Formula	Space group	Case	Method	Specific surface energy [J m⁻²]
O6 Si2 Ti1	C2/c	(100) face	DFT-r2SCAN	0.76
Al5 Li3 Te8	P1	(012) face	r²SCAN+rVV10	0.45
Hf5 In1 Sb3	P6<sub>3</sub>/mcm	(11-22) face	DFT-r2SCAN	1.18
Fe1 Pd13	C2/m	(101) face	DFT-r2SCAN	1.58